We ran rev-vdW-DF2 with HSE06 band edges on Sr on Sb's site in BiSbTe3 (P2/m) (an ordered alloy, with the pure elements as reservoirs) (remark: an unsure finite-size correction; not checked against measurements) and found that its midgap formation energy is -2.82 eV and its most stable charge state with the Fermi level at midgap is -1 e.
We ran HSE06 on N incorporated on the P sublattice in InAlP₂ (P4̄m2) (chemical potentials referenced to the elemental phases) (remark: not checked against measurements) and found that its midgap formation energy is 0.95 eV, its most stable charge state with the Fermi level at midgap is 0.00 e, its formation energy (charge 0, Fermi level at VBM) is 0.95 eV and its formation energy (charge -1, Fermi level at VBM) is 3.19 eV.
We ran rev-vdW-DF2 with HSE06 band edges on B incorporated on the Si sublattice in zircon (ZrSiO₄) (chemical potentials referenced to the elemental phases) (remark: not checked against measurements) and found that its midgap formation energy is 1.93 eV and its most stable charge state with the Fermi level at midgap is -1 e.
We ran r2SCAN+rVV10 with HSE06 band edges on Pb incorporated on the Cd sublattice in Mg₃CdTe₄ (P4̄3m) (ordered alloy, chemical potentials referenced to the elemental phases) (remark: not checked against measurements) and found that its midgap formation energy is 0.95 eV and its most stable charge state with the Fermi level at midgap is 0.00 e.
We ran r2SCAN with HSE06 band edges on Re incorporated on the Ga sublattice in Ga₇AlAs₈ (F4̄3m) (atomically ordered alloy, substitution at the 4a Wyckoff site, 4 neighbouring As atoms, average site–As distance 2.46 Å, atoms exchanged with the pure elements) (remark: not checked against measurements) and found that its midgap formation energy is 3.10 eV and its most stable charge state with the Fermi level at midgap is 0.00 e.
We ran rev-vdW-DF2 with HSE06 band edges on Be incorporated on the Al sublattice in InAl₃As₄ (P4̄3m) (ordered alloy, chemical potentials referenced to the elemental phases) (remark: not checked against measurements) and found that its midgap formation energy is 0.61 eV and its most stable charge state with the Fermi level at midgap is -1 e.
We ran HSE06 on S on Se's site in rhombohedral Bi2Se3 (R-3m) (on the 3a site with 6 Bi neighbours at a mean 3.07 Å, with the pure elements as reservoirs) (remark: not checked against measurements) and found that its midgap formation energy is 0.07 eV, its most stable charge state with the Fermi level at midgap is 0.00 e and its formation energy (charge 0, Fermi level at VBM) is 0.07 eV.
When Ta on Zn's site in MgZnO2 (Pmc21) (an ordered alloy, with the pure elements as reservoirs) is calculated with rev-vdW-DF2 with HSE06 band edges (remark: a lower state may be missing; an unsure finite-size correction; not checked against measurements), the midgap formation energy is -2.98 eV and the most stable charge state with the Fermi level at midgap is 3 e.
We ran HSE06 on Ba incorporated on the In sublattice in zinc-blende InSb (F4̄3m) (chemical potentials referenced to the elemental phases) (remark: an unsure finite-size correction; not converged with the cell's size; not checked against measurements) and found that its midgap formation energy is 0.59 eV, its most stable charge state with the Fermi level at midgap is 1 e and its formation energy (charge +1, Fermi level at VBM) is 0.41 eV.
When a Ta interstitial defect in Al₄Sb₃As (P4̄3m) (ordered alloy, chemical potentials referenced to the elemental phases) is calculated with r2SCAN+rVV10 with HSE06 band edges (remark: a lower state may be missing; not checked against measurements), the midgap formation energy is 2.73 eV and the most stable charge state with the Fermi level at midgap is 2 e.
We ran rev-vdW-DF2 with HSE06 band edges on interstitial Li in 2H-MoSe2 (P63/mmc) (with the pure elements as reservoirs) (remark: a lower state may be missing; not checked against measurements) and found that its midgap formation energy is -0.77 eV and its most stable charge state with the Fermi level at midgap is 1 e.
When vanadium incorporated on the Cd sublattice in zinc-blende CdS (F4̄3m) (chemical potentials referenced to the elemental phases) is calculated with HSE06 (remark: a hybrid suits this metal reservoir poorly; not checked against measurements), the midgap formation energy is -1.36 eV, the most stable charge state with the Fermi level at midgap is 1 e, the formation energy (charge +1, Fermi level at VBM) is -2.41 eV and the formation energy (charge 0, Fermi level at VBM) is -0.64 eV.
When Fe incorporated on the Li sublattice in LiNbO3-type LiTaO₃ (chemical potentials referenced to the elemental phases) is calculated with HSE06 (remark: a hybrid suits this metal reservoir poorly; not checked against measurements), the midgap formation energy is 0.47 eV, the most stable charge state with the Fermi level at midgap is 2 e, the formation energy (charge +4, Fermi level at VBM) is -6.59 eV, the formation energy (charge +2, Fermi level at VBM) is -4.95 eV, the formation energy (charge +1, Fermi level at VBM) is -1.84 eV and the formation energy (charge 0, Fermi level at VBM) is 3.25 eV.
When interstitial O in MgZnSe2 (P-4m2) (an ordered alloy, with the pure elements as reservoirs) is calculated with HSE06 (remark: a lower state may be missing; not checked against measurements), the midgap formation energy is -0.55 eV, the most stable charge state with the Fermi level at midgap is 0.00 e, the formation energy (charge +1, Fermi level at VBM) is -0.75 eV, the formation energy (charge 0, Fermi level at VBM) is -0.55 eV and the formation energy (charge -2, Fermi level at VBM) is 3.38 eV.
We ran HSE06 on Be incorporated on the Ca sublattice in CaF₂ (Fm3̄m) (chemical potentials referenced to the elemental phases) (remark: not checked against measurements) and found that its midgap formation energy is 3.60 eV, its most stable charge state with the Fermi level at midgap is 0.00 e, its formation energy (charge 0, Fermi level at VBM) is 3.60 eV and its formation energy (charge -2, Fermi level at VBM) is 21.75 eV.
When Nb on Sb's site in stibnite Sb2S3 (Pnma) (on the 4c site with 5 S neighbours at a mean 2.70 Å, with the pure elements as reservoirs) is calculated with HSE06 (remark: a hybrid suits this metal reservoir poorly; not checked against measurements), the midgap formation energy is -1.71 eV, the most stable charge state with the Fermi level at midgap is 2 e, the formation energy (charge +2, Fermi level at VBM) is -3.55 eV, the formation energy (charge +1, Fermi level at VBM) is -2.56 eV, the formation energy (charge 0, Fermi level at VBM) is -1.29 eV and the formation energy (charge -2, Fermi level at VBM) is 1.69 eV.